First-principles data

The (001) surface of MgCuAl₂ (Cmcm) (10.7 Å thick) was studied in LDA, where its vacuum work function equals 4.2 eV.

A neutral Ga-site vacancy in calcite-type gallium borate (40-atom supercell, elemental reference states) was studied in PBE, where its energy of formation equals 9.5 eV.

Within r2SCAN, ZnCdSn2O6 (R3) is found to have a hole effective mass (harmonic mean over directions) of 2.705 mₑ, a Hill shear modulus of 48.43 GPa, a Hill-averaged Young's modulus of 131.6 GPa, a largest normal-mode wavenumber at the simulation cell's Brillouin-zone center of 629.4 cm-1, an E_mix (ref. CdSnO₃ and ZnSnO₃, both R-3) of 9.557 meV atom⁻¹ and a ν_VRH of 0.358.

Within LDA, CaCdSn2O6 (R3) is found to have a theoretical VBM–CBM gap of 1.6 eV.

Within SCAN, the (11-20) surface of Mg₂AsCl (R3m) (6.5 Å thick) (remark: doubtful: it includes the strain energy of another functional's geometry) is found to have a surface energy of 0.3 J m-2.

The (100) surface of InGa₂Sb₃ (I-4m2) (6.6 Å thick) was studied in PBEsol (remark: doubtful), where its vacuum work function equals 4.6 eV.

HfTaN₂ (P-6) was studied in SevenNet-0 (machine-learned potential), where its average volume per atom equals 12 A^3/atom.

The (010) surface of CrTaN₂ (Cm) (4.1 Å thick) was studied in r2SCAN (remark: not the ground state), where its magnetization M equals 0.8 μB per atom.